* AlGa3Zr3 (C2/m, No. 12): r²SCAN C46 -3.8 GPa
* CaO3Ru (Cmcm, No. 63): r²SCAN electron effective mass along the c axis 0.66 m₀, electron effective mass along a 1.3 m₀, electron effective mass along b 14 m₀
* Sr3Fe2WO9 (C2/m): r²SCAN+U shifted to the HSE06 gap static refractive index n(0) 2.18, optical permittivity ε_opt 4.77, refractive index at 589 nm 2.28, static electronic birefringence 0.012, birefringence at 589 nm 0.017, Abbe number V_d 16
* F5GaPb (C2/c, No. 15): r²SCAN shifted to the HSE06 gap + spin-orbit coupling static refractive index n(0) 1.61, optical permittivity ε_opt 2.60, refractive index at 589 nm 1.64, static electronic birefringence 0.027, birefringence at 589 nm 0.027, Abbe number V_d 42
* IrS4 (P21/c, No. 14): r²SCAN+rVV10 calculated bandgap 0.0 eV
* CoFe2O6Pa (Pc, No. 7): r²SCAN+U mean Bader charge on cobalt atoms 1.42 e, mean Bader charge on iron atoms 1.68 e, mean Bader charge on protactinium atoms 2.92 e, mean Bader charge on oxygen atoms -1.28 e
* K3LuO8P2 (P21/m, No. 11): r²SCAN nearest-neighbour P–O distance 1.53 Å, nearest-neighbour Lu–O distance 2.20 Å, nearest-neighbour K–O distance 2.58 Å
* Pd2RhY6 (Immm, No. 71): r²SCAN density of states at the Fermi energy 0.73 per eV per atom
* Li2NiW2O8 (P-1): r²SCAN+U C24 6.2 GPa, C25 12.8 GPa, C26 5.0 GPa, C34 5.1 GPa, C35 4.0 GPa, C36 5.0 GPa
* Hf3Ni2Cu3 (P-62m): r²SCAN nearest-neighbour Hf–Ni distance 2.59 Å, nearest-neighbour Ni–Cu distance 2.60 Å
* PdSn8Sr2 (P4/mmm, No. 123): r²SCAN B_0 52 GPa
* Ba2GeS10Sb4 (P42/mbc, No. 135): r²SCAN+rVV10 shifted to the HSE06 gap n(E ⊥ c) at 589 nm 2.96, refractive index n in the crystallographic c direction at λ = 589 nm 3.13
* Ti2TaCo3 (Imma): r²SCAN Ta-site V_zz 2.77 ×10²¹ V/m², EFG asymmetry parameter η at the Ta site 0.87, Ta quadrupolar coupling constant C_Q (absolute value) 212 MHz, highest ν_NQR(Ta) 41.8 MHz
* LiMg2N4Re (Pmn21, No. 31): HSE calculated bandgap 4.0 eV
* AgCNH2S2 (I-42d): r²SCAN shifted to the HSE06 gap static refractive index n(0) 2.24, optical permittivity ε_opt 5.00, refractive index at 589 nm 2.36, static electronic birefringence 0.125, birefringence at 589 nm 0.136, Abbe number V_d 13
* F6NiPt (P-31c, No. 163): r²SCAN+U slope of E_g versus pressure 2.5 meV/GPa, calculated slope of E_g versus the natural logarithm of volume -0.16 eV, calculated direct band gap deformation potential ∂E_g,dir/∂ln V -1.80 eV, volume scaling exponent of the magnetic moment -0.04, B 64.8 GPa